DFT results

Crystal	Space group	System	Functional	Remark	Result	expt.
diaspore (HAlO<sub>2</sub>)	-	(010)-oriented surface, 4.3 Å thick layer	r²SCAN	-	ionization energy 8.87 eV	-
MgTe3	P-421m	(100) surface, 15.5 Å film	r²SCAN	doubtful: the cells may differ in a second way, such as a distortion that only some of them made, so their differences needn't come from the stated change	CBM depth below vacuum 5.17 eV	-
cubic cesium iodide (CsI)	Fm-3m, No. 225	neutral I vacancy, 32-atom supercell	GGA-PBEsol	-	mean radial displacement of the defect's first coordination shell (positive outward) -0.003 Å; maximum atomic displacement in the host lattice 0.004 Å	-
orthorhombic Nb<sub>2</sub>CN	Pmmn, No. 59	neutral C on the N site, 32-atom cell, μ<sub>i</sub> = μ<sub>i</sub>(pure element)	GGA-PBE	doubtful: it includes the strain energy of another functional's geometry	formation energy 1.11 eV	-
hexagonal lead cadmium telluride PbCdTe<sub>2</sub>	P6<sub>3</sub>mc, No. 186	-	rVV10	-	cell parameter a 4.555 Å; cell parameter along the c axis 16.71 Å; mass density 6.358 g cm⁻³; mean NN distance 2.932 Å; mean layer spacing 8.357 Å	-
CsCl-type ruthenium aluminide	-	Ge replacing Al, substitution level 1/16	GGA-PBEsol	-	density of electronic states g(E) within roughly 0.4 eV on either side of the Fermi level 0.697 states/eV per atom	-
2H-aluminum nitride(11-20) slab	-	4.7 Å thick layer	vdW-DF-C09	-	calculated band gap 1.98 eV	bulk AlN (wurtzite, P63mc): band gap = 6.28 eV (300 K)
tetragonal ordered CdS<sub>0.5</sub>Se<sub>0.5</sub>(110) slab	P4/mmm, No. 123	8.2 Å thick layer	DFT-LDA	-	mean NN distance 2.675 Å; film thickness (nucleus to nucleus) 5.744 Å; minimum interatomic distance 2.576 Å	-
diamond (carbon)	-	substitutional Si impurity, substitution level 1/54	SevenNet-l3i5 (machine-learned potential)	-	substitutional energy 4.98 eV	-
trigonal In<sub>3</sub>AsSb<sub>2</sub>	P3m1, No. 156	neutral In on the As site, 24-atom supercell	GGA-PBEsol	-	density of electronic states g(E) within roughly 0.4 eV on either side of the Fermi level 0.241 states/eV per atom	-
tetragonal strontium titanium ruthenium oxide Sr<sub>2</sub>TiRuO<sub>6</sub>	P4/mmm, No. 123	-	r2SCAN+rVV10	-	density of electronic states g(E) within roughly 0.4 eV on either side of the Fermi level 0.273 states/eV per atom; spin polarization near the Fermi level -15.45 %; max. atomic spin moment m<sub>s</sub> 0.656 μ_B	-
trigonal intermetallic NiZnSn<sub>2</sub>	P-3m1, No. 164	Ag replacing Zn, -2% equibiaxial strain parallel to (0001), Ag doping level 25%	r²SCAN	-	density of electronic states g(E) within roughly 0.4 eV on either side of the Fermi level 0.373 states/eV per atom	-
ordered AlTe0.25Se0.25S0.5	-	2D slab	r²SCAN	-	enthalpy of formation -0.80 eV/atom	-
rhombohedral titanium molybdenum carbide TiMoC<sub>2</sub>	R-3m, No. 166	-	RPBE	-	density of electronic states g(E) within roughly 0.4 eV on either side of the Fermi level 0.355 states/eV per atom	-
monoclinic Bi<sub>4</sub>Sb<sub>4</sub>Te<sub>5</sub>Se<sub>7</sub>	P2/m, No. 10	-	RPBE+D3	doubtful: it includes the strain energy of another functional's geometry	mixing energy relative to BiSbTe<sub>3</sub> and BiSbSe<sub>3</sub> in the C2/m structure -4.954 meV/atom	-
diamond-cubic Ge	Fd-3m	(111) surface, 16.4 Å film, hydrogen-capped	PBE+D3(BJ)	-	ionization energy 4.38 eV	-